Calculated properties

CH3C-covered Al-terminated NiAl(100), slab cell with a surface area of 1.0 nm²
functional: optB88-vdW//rev-vdW-DF2
remark: not checked against measurements; the surface itself rearranges
mean formation energy per adsorbate (9.0 per nm², against CH4(g) and H2(g)): 2.05 eV

adlayer of Al(CH3) on Al/Cu-terminated η2-CuAl(001) (axes b < c < a), slab cell with a surface area of 1.23 nm²
functional: r2SCAN+rVV10//rev-vdW-DF2
remark: not checked against measurements; the surface itself rearranges; at best metastable in rev-vdW-DF2
mean formation energy per adsorbate (11.4 per nm², against Al(s), CH4(g) and H2(g)): 0.69 eV

BH overlayer on Rh(100), slab cell with a surface area of 1.16 nm²
functional: RPBE//rev-vdW-DF2
mean formation energy per adsorbate (16.3 per nm², against BH3(g) and H2(g)): -1.61 eV
mean formation energy per adsorbate (21.5 per nm², against BH3(g) and H2(g)): -1.32 eV
mean formation energy per adsorbate (23.2 per nm², against BH3(g) and H2(g)): -1.20 eV

OH* on Al/Cu-terminated θ-CuAl2(101), slab cell with a surface area of 1.41 nm²
functional: RPBE//rev-vdW-DF2
remark: not checked against measurements; the surface itself rearranges; lies above a mixture of thinner and denser layers in rev-vdW-DF2
mean formation energy per adsorbate (2.1 per nm², against H2O(g) and H2(g)): -0.83 eV
mean formation energy per adsorbate (4.3 per nm², against H2O(g) and H2(g)): -0.87 eV
mean formation energy per adsorbate (6.4 per nm², against H2O(g) and H2(g)): -0.90 eV

adlayer of atomic F on Al-terminated D023-ZrAl3(110), slab cell with a surface area of 1.47 nm²
functional: r2SCAN+rVV10//rev-vdW-DF2
remark: not checked against measurements
mean formation energy per adsorbate (0.7 per nm², against F2(g)): -4.82 eV
mean formation energy per adsorbate (2.0 per nm², against F2(g)): -4.83 eV